CsSbF6 (R-3); DFT-PBE; density 3.71 g/cm³; cohesive energy 3.86 eV/atom
Fe2Cl7 (P-31m); r²SCAN+rVV10; density 2.48 g/cm³; energy above competing phases 157 meV/atom; cohesive energy 3.01 eV/atom
Li5BiS4 (R-3m); r²SCAN+D4; density 3.37 g/cm³; states at Fermi level 0.043 per eV per atom
delafossite NdCuO2; DFT-r2SCAN; density 5.78 g/cm³; energy above competing phases 38 meV/atom
Rh3Te8 (R-3); DFT-PBE; density 7.98 g/cm³; energy above competing phases -8 meV/atom; cohesive energy 3.67 eV/atom; states at Fermi level 0.32 per eV per atom
CsLiCdTe2 (P42/mmc); DFT-r2SCAN; density 4.87 g/cm³; cohesive energy 2.65 eV/atom
Ti3TaC4 (I4/mmm); DFT-PBE; density 7.40 g/cm³; energy above competing phases -26 meV/atom; cohesive energy 7.76 eV/atom; states at Fermi level 0.24 per eV per atom
CuAlTe2 (I-42d); r²SCAN+rVV10; density 5.31 g/cm³; energy above competing phases -32 meV/atom; cohesive energy 3.62 eV/atom [lab value: density 5.5 g/cm³ (chalcopyrite)]
TlBSe3 (Cc); DFT-r2SCAN; density 5.97 g/cm³; energy above competing phases 5 meV/atom; cohesive energy 3.47 eV/atom
MgFe3O2(PO4)2 (P21/c); r²SCAN+U; density 3.87 g/cm³; energy above competing phases 13 meV/atom
CaBiO2Cl (I4mm); DFT-r2SCAN; density 5.63 g/cm³; energy above competing phases 29 meV/atom; cohesive energy 4.48 eV/atom
LaRuBe (P4/nmm); r²SCAN+rVV10; density 7.45 g/cm³; energy above competing phases 192 meV/atom; cohesive energy 5.10 eV/atom; states at Fermi level 0.47 per eV per atom
SrPtSi3 (I4mm); DFT-r2SCAN; density 6.59 g/cm³; energy above competing phases -33 meV/atom; cohesive energy 4.99 eV/atom; states at Fermi level 0.30 per eV per atom
LiRuSe2 (Cm); DFT-r2SCAN; density 5.62 g/cm³; energy above competing phases 212 meV/atom; cohesive energy 3.85 eV/atom; states at Fermi level 0.28 per eV per atom
PCl17 (R3); r²SCAN+D4; density 2.13 g/cm³; energy above competing phases -9 meV/atom
ordered K1.5Na0.5FeO4 (P-3m1); r²SCAN+U; density 2.92 g/cm³; energy above competing phases 87 meV/atom
BeCO3 (R-3c), spin-restricted; DFT-PBE; density 3.12 g/cm³; cohesive energy 5.81 eV/atom
SrTiF6 (R-3); r²SCAN+rVV10; density 3.46 g/cm³; energy above competing phases 33 meV/atom; cohesive energy 5.46 eV/atom
NaVTeO6 (Ima2); DFT-r2SCAN; density 3.95 g/cm³; energy above competing phases 36 meV/atom; cohesive energy 4.56 eV/atom
Li7Zn2Si (Imma), spin-restricted; DFT-r2SCAN; density 2.09 g/cm³; cohesive energy 1.97 eV/atom; states at Fermi level 0.255 per eV per atom
Pb2(SO4)F2 (C2/c); DFT-r2SCAN; density 6.98 g/cm³; energy above competing phases -5 meV/atom; cohesive energy 4.33 eV/atom [lab value: density 6.96 g/cm³ (grandreefite, single crystal, calculated from X-ray cell)]
LiMgN (P4/nmm); r²SCAN+rVV10; density 2.31 g/cm³; energy above competing phases 105 meV/atom; cohesive energy 3.45 eV/atom [lab value: LiMgN (antifluorite type): density 2.41 g/cm³]
μ-Nb7Ni6; DFT-PBE; density 8.78 g/cm³; energy above competing phases -10 meV/atom; cohesive energy 6.18 eV/atom; states at Fermi level 1.10 per eV per atom
ilmenite-type CoTiO3; r²SCAN+U+rVV10; density 5.01 g/cm³; energy above competing phases -11 meV/atom [lab value: density 4.986 g/cm³ (X-ray)]
zircon-type ErCrO4; DFT-PBE; density 5.96 g/cm³; energy above competing phases -42 meV/atom; states at Fermi level 0.72 per eV per atom
RbLuO2 (R-3m); DFT-r2SCAN; density 7.42 g/cm³; energy above competing phases -104 meV/atom; cohesive energy 5.60 eV/atom [lab value: density 7.6 g/cm³]
Rb2Mn5O9 (P-3m1); r²SCAN+U; density 4.47 g/cm³; energy above competing phases 68 meV/atom
ZrCuGe (Pnma); DFT-PBE; density 7.68 g/cm³; energy above competing phases -52 meV/atom; cohesive energy 5.08 eV/atom; states at Fermi level 0.45 per eV per atom
Na3Co2S4 (Cm); DFT-r2SCAN; density 2.68 g/cm³; energy above competing phases 80 meV/atom; cohesive energy 3.56 eV/atom; states at Fermi level 0.32 per eV per atom
VS4 (C2/c); r²SCAN+rVV10; density 2.71 g/cm³; energy above competing phases 22 meV/atom; cohesive energy 4.09 eV/atom [lab value: VS4 (patronite, C2/c): density 2.81 g/cm³]
Co3BeP2 (P21), spin-restricted; DFT-r2SCAN; density 6.93 g/cm³; cohesive energy 4.46 eV/atom; states at Fermi level 0.186 per eV per atom
rhombohedral Sb2Te3 (R-3m); r²SCAN+D4; density 6.28 g/cm³ [lab value: density 6.29 g/cm³ (solid at its melting point)]